* hexagonal LiYPd2As2 in No. 194: r²SCAN ρ 7.32 g/cc, cohesive energy Ec 4.24 eV/atom, electronic density of states at the Fermi level N(EF) 0.374 per eV per atom